| Crystal | Symmetry | Method | Remark | Formation energy [eV per atom] |
|---|---|---|---|---|
| MgNi2Ga | P4/mmm | DFT-r2SCAN | - | -0.28 |
| orthorhombic Ru₂N | Pnnm, #58 | DFT-HSE06 | - | 0.47 |
| half-Heusler HfPtGe | - | DFT-r2SCAN | - | -1.07 |
| cubic Ba₂FeH₆ | Fm-3m, #225 | DFT-HSE06 | - | -0.51 |
| hexagonal Zn₆InSn | P-6m2, #187 | optB88-vdW | doubtful: it includes the strain energy of another functional's geometry | 0.17 |
| MgAgCu | P4/nmm | rVV10 | doubtful: it includes the strain energy of another functional's geometry | -0.10 |
| rhombohedral Sc₂C | R-3m, #166 | DFT (LDA) | - | -0.49 |
| YCu4Ga | Cmmm | DFT-PBEsol | - | -0.32 |